C₁₁H₁₁AgN₂O₃S (P-1, No. 2) was studied in r2SCAN+rVV10, where its CBM effective mass equals 2.40 m0.

Ca3GaAs3 (Pnma) was studied in r²SCAN, where its CBM effective mass equals 0.32 m0.

Li₂USe₃ (Cmmm, No. 65) was studied in r²SCAN, where its CBM effective mass equals 8.60 m0.

Rb₄La₃UTe₈ (R-3m, No. 166) was studied in r2SCAN+rVV10, where its CBM effective mass equals 0.65 m0.

Within r²SCAN, CsLiP₂O₆ (Fdd2, No. 43) is found to have a CBM effective mass of 0.52 m0.

Within r2SCAN+U+rVV10, Ca₃FeCl₈ (C222, No. 21) is found to have a CBM effective mass of 32.00 m0.

Within r²SCAN, Sr2ScTaO6 (Fm-3m) is found to have a CBM effective mass of 0.63 m0.

Fr2K5O2Br3 (I4/mmm) was studied in r2SCAN+rVV10, where its CBM effective mass equals 0.37 m0.

KCu₂VBr₈ (P-1, No. 2) was studied in r2SCAN+rVV10, where its CBM effective mass equals 2.70 m0.

Within r²SCAN, NdCuMgSe₃ (P2₁/m, No. 11) is found to have a CBM effective mass of 0.45 m0.

SrSmInBr₆ (P-31c, No. 163) was studied in r2SCAN+rVV10, where its CBM effective mass equals 1.40 m0.

Zn₄Si₂O₇(OH)₂ (Cm, No. 8) was studied in r²SCAN, where its CBM effective mass equals 0.45 m0.

TlRuF₆ (R-3m, No. 166) was studied in r²SCAN, where its CBM effective mass equals 23.00 m0.

Cr₄OF₁₁ (P-1, No. 2) was studied in r2SCAN+U, where its CBM effective mass equals 25.00 m0.

Pb3O2(SO4) (P21/m) was studied in r2SCAN+rVV10, where its CBM effective mass equals 1.30 m0.

Within r²SCAN, ZrGeF₆ (Fm-3m, No. 225) is found to have a CBM effective mass of 2.10 m0.

NaMnPaSe₄ (Imma, No. 74) was studied in r2SCAN+rVV10, where its CBM effective mass equals 13.00 m0.

Within r2SCAN+U, LuMnF₅ (C2/c, No. 15) is found to have a CBM effective mass of 0.60 m0.

Ni(BrO₄)₂·6H₂O (P-3, No. 147) was studied in r2SCAN+rVV10, where its CBM effective mass equals 0.83 m0.

Within r²SCAN, Y₅O₄(TeO₃)₂Br₃ (C2/m, No. 12) is found to have a CBM effective mass of 1.10 m0.

C4H4B2N20 (P-1) was studied in r2SCAN+rVV10, where its CBM effective mass equals 7.00 m0.

Cs2AgBiF6 (Fm-3m) was studied in r²SCAN, where its CBM effective mass equals 0.78 m0.

CaHg₂CdF₈ (I-4m2, No. 119) was studied in r²SCAN, where its CBM effective mass equals 0.46 m0.

Within r2SCAN+rVV10, RbCaCdBr₅ (C2/c, No. 15) is found to have a CBM effective mass of 0.44 m0.

BaLaFeTiO₆ (F-43m, No. 216) was studied in r2SCAN+U, where its CBM effective mass equals 2.50 m0.

LuYSi₂O₇ (C2, No. 5) was studied in r²SCAN, where its CBM effective mass equals 0.53 m0.

Li2Rh2GeO6 (C2/m) was studied in r²SCAN, where its CBM effective mass equals 2.40 m0.

Li2V2O3(PO4)2 (P21212) was studied in r²SCAN, where its CBM effective mass equals 2.60 m0.

Within r2SCAN+rVV10, Tl₂PuBr₆ (P-31m, No. 162) is found to have a CBM effective mass of 32.00 m0.

Within r²SCAN, KGdO₂ (P6₃/mmc, No. 194) is found to have a CBM effective mass of 0.94 m0.

pyrochlore bismuth pyrotitanate was studied in r²SCAN, where its CBM effective mass equals 1.90 m0.

C₉H₄N₃OSTl (P2₁/c, No. 14) was studied in r2SCAN+rVV10, where its CBM effective mass equals 5.10 m0.